| Compound | Symmetry | System | Theory | Remark | Surface energy per unit area [J/m^2] | lab value |
|---|---|---|---|---|---|---|
| PtNiGeSi | P21 | (100) surface, 14.6 Å film | DFT (PBEsol) | doubtful: it includes the strain energy of another functional's geometry | 0.89 | - |
| bcc Mo | - | (110) facet, 4.4 Å thin film | MEAM (force field) | - | 2.84 | Mo (bcc, Im-3m): mean surface energy = 2.2 J/m² |